{"compound": "orthorhombic MgCoSiO4", "space_group": "Pnma", "method": "r2SCAN+U", "electron DOS mass mde [m0]": 17, "effective density of states for electrons at T = 300 K [cm⁻³]": 1.7e+21, "energy difference from the first conduction band to the next with the same spin [eV]": 0.00, "effective mass (holes) [m0]": 3.3, "density-of-states mass md* for holes [m0]": 4.1, "effective DOS Nv (T = 300 K) [cm⁻³]": 2.1e+20}
{"compound": "hexagonal Y2CuAl3", "space_group": "P6_3/mmc", "method": "r2SCAN", "mean net atomic charge of Y from Bader analysis [e]": 1.39, "mean net atomic charge of Cu from Bader analysis [e]": -1.28, "mean net atomic charge of Al from Bader analysis [e]": -0.50}
{"compound": "triclinic Ni3AlGe", "space_group": "P-1", "method": "r2SCAN", "interband part of Im ε(ω) at a photon energy of 0.5 eV": 70, "interband part of Im ε(ω) at a photon energy of 0.75 eV": 63, "interband part of Im ε(ω) at a photon energy of 1 eV": 36, "interband part of Im ε(ω) at a photon energy of 1.25 eV": 27, "interband part of Im ε(ω) at a photon energy of 1.5 eV": 23, "interband part of Im ε(ω) at a photon energy of 2 eV": 16}
{"compound": "orthorhombic Hf2AlGe3", "space_group": "Amm2", "method": "r2SCAN", "mean net atomic charge of Hf from Bader analysis [e]": 1.37, "mean net atomic charge of Al from Bader analysis [e]": 0.75, "mean net atomic charge of Ge from Bader analysis [e]": -1.16}
{"compound": "Cs2Ti6O13", "space_group": "C2/m", "method": "r2SCAN", "avg. Bader vol. (Cs) [Å^3]": 31.1, "avg. Bader vol. (Ti) [Å^3]": 7.1, "avg. Bader vol. (O) [Å^3]": 13.6}
{"compound": "tetragonal Ca2Cu6As5", "space_group": "I4/mmm", "method": "r2SCAN", "Ca-3d N(EF) per eV per Ca atom": 0.084, "Cu-3d N(EF) per eV per Cu atom": 0.11, "As-4s N(EF) per eV per As atom": 0.026, "As-4p N(EF) per eV per As atom": 0.32}
{"compound": "orthorhombic Ba2Pt8P", "space_group": "Amm2", "method": "r2SCAN", "color coordinate L*": 80, "colour parameter a*": 0.00, "yellowness (b*)": 4, "C*ab": 4}
{"compound": "NiCu5Zn4", "space_group": "P4/mmm", "method": "r2SCAN", "E_form [eV/atom]": -0.07}
{"compound": "monoclinic C16H6Cl2N4", "space_group": "P2_1/c", "method": "r2SCAN+rVV10 shifted to the HSE06 gap", "refractive index at 589 nm nearly normal to the bc plane": 1.88, "refractive index along the b axis at 589 nm": 2.97, "RI at 589 nm (4° from the c axis)": 3.70}
{"compound": "orthorhombic La2Pd2Pt", "space_group": "Immm", "method": "r2SCAN", "La-5d N(EF) per eV per La atom": 0.70, "La-4f N(EF) per eV per La atom": 0.069, "Pd-4d N(EF) per eV per Pd atom": 0.12, "Pt-5d N(EF) per eV per Pt atom": 0.15}
{"compound": "L21 Ni2MnSb", "method": "r2SCAN", "avg. Bader vol. (Ni) [Å^3]": 12.6, "avg. Bader vol. (Mn) [Å^3]": 11.0, "avg. Bader vol. (Sb) [Å^3]": 18.6}
{"compound": "monoclinic NbRh2Pt6", "space_group": "C2/m", "method": "r2SCAN", "Nb 4d orbital occupancy per atom": 4.0, "Nb 4d-band center vs. EF (occupied states) [eV]": -3.59, "Rh 4d orbital occupancy per atom": 8.3, "Rh 4d-band center vs. EF (occupied states) [eV]": -2.63, "Pt 5d orbital occupancy per atom": 8.9, "Pt 5d-band center vs. EF (occupied states) [eV]": -3.71}
{"compound": "InTi2(PO4)3", "space_group": "R-3c", "method": "r2SCAN+U", "nearest-neighbour P–O distance [Å]": 1.53, "nearest-neighbour Ti–O distance [Å]": 1.93, "nearest-neighbour In–O distance [Å]": 2.82}
{"compound": "rhombohedral Li3Sc3TiTe8", "space_group": "R-3m", "method": "r2SCAN+rVV10", "mean net atomic charge of Li from Bader analysis [e]": 0.90, "mean net atomic charge of Sc from Bader analysis [e]": 1.69, "mean net atomic charge of Ti from Bader analysis [e]": 1.58, "mean net atomic charge of Te from Bader analysis [e]": -1.17}
{"compound": "monoclinic KTlCuBr4", "space_group": "P2_1/m", "method": "r2SCAN+rVV10", "size of the spin moment per copper atom with spin-orbit interaction included [Bohr magnetons]": 0.42}
{"compound": "orthorhombic BaZnSe2", "space_group": "Pmc2_1", "method": "r2SCAN+rVV10", "conduction-band effective mass [m0]": 0.33}
{"compound": "SrGaAl", "space_group": "P4/nmm", "method": "r2SCAN", "interband part of Im ε(ω) at a photon energy of 3 eV": 15, "interband part of Im ε(ω) at a photon energy of 5 eV": 4.6}
{"compound": "tetragonal BaCr4Sb2O12", "space_group": "I4/m", "method": "r2SCAN+U", "conduction-band effective mass [m0]": 3.80}
{"compound": "rhombohedral Y8P3NSe4", "space_group": "R-3m", "method": "r2SCAN", "avg. Bader vol. (Y) [Å^3]": 15.3, "avg. Bader vol. (P) [Å^3]": 29.6, "avg. Bader vol. (N) [Å^3]": 20.0, "avg. Bader vol. (Se) [Å^3]": 31.5}
{"compound": "cubic Hg3Te2Cl2", "space_group": "I2_13", "method": "r2SCAN+rVV10", "B0 [GPa]": 25}
{"compound": "tetragonal BaAu2Ge2", "space_group": "P4/nmm", "method": "r2SCAN", "B0 [GPa]": 74}
{"compound": "orthorhombic Ac2MgH8", "space_group": "Imm2", "method": "HSE06", "theoretical smallest direct band-gap energy Eg,dir [eV]": 3.46, "theoretical Eg^SOC [eV]": 2.89, "theoretical SOC-corrected minimum direct gap [eV]": 3.44}
{"compound": "triclinic Li2AgP4O12", "space_group": "P-1", "method": "HSE06", "theoretical smallest direct band-gap energy Eg,dir [eV]": 2.51}
{"compound": "monoclinic MnSb2F8", "space_group": "C2/m", "method": "r2SCAN+U+rVV10", "Mn 3d orbital occupancy per atom": 5.1, "barycentre of the filled part of the Mn 3d band referenced to the valence band edge Ev [eV]": -1.72, "Sb 5s orbital occupancy per atom": 1.7, "barycentre of the filled part of the Sb 5s band referenced to the valence band edge Ev [eV]": -5.88, "Sb 5p orbital occupancy per atom": 1.1, "barycentre of the filled part of the Sb 5p band referenced to the valence band edge Ev [eV]": -4.89}
{"compound": "cubic SrLa7", "space_group": "Fm-3m", "method": "r2SCAN", "La 5d orbital occupancy per atom": 2.4, "La 5d-band center vs. EF (occupied states) [eV]": -0.81, "La 4f orbital occupancy per atom": 0.1, "La 4f-band center vs. EF (occupied states) [eV]": -0.53}
{"compound": "tetragonal Sr4Au2N", "space_group": "I4/mmm", "method": "r2SCAN", "DOS at EF with SOC [per eV per atom]": 0.47}
{"compound": "NaInOS", "space_group": "Pmc21", "method": "r2SCAN", "E_form [eV/atom]": -1.41}
{"compound": "orthorhombic Rb2LiBrF6", "space_group": "Pmmn", "method": "HSE06", "theoretical smallest direct band-gap energy Eg,dir [eV]": 5.12, "theoretical Eg^SOC [eV]": 5.01}
{"compound": "YSbBr6", "space_group": "C2", "method": "HSE06", "theoretical band gap [eV]": 3.76}
{"compound": "rhombohedral Tl3NpSb3S8", "space_group": "R-3m", "method": "HSE06", "theoretical smallest direct band-gap energy Eg,dir [eV]": 0.76}
{"compound": "orthorhombic Ba6Ti5OS15", "space_group": "C222_1", "method": "r2SCAN", "S 3p orbital occupancy per atom": 4.9, "barycentre of the filled part of the S 3p band referenced to the valence band edge Ev [eV]": -2.04}
{"compound": "tetragonal Hf4MoIr3", "space_group": "I4/mmm", "method": "r2SCAN", "Hf 5d orbital occupancy per atom": 2.9, "Hf 5d-band center vs. EF (occupied states) [eV]": -3.28, "Mo 4d orbital occupancy per atom": 5.6, "Mo 4d-band center vs. EF (occupied states) [eV]": -1.90, "Ir 5d orbital occupancy per atom": 7.9, "Ir 5d-band center vs. EF (occupied states) [eV]": -3.70}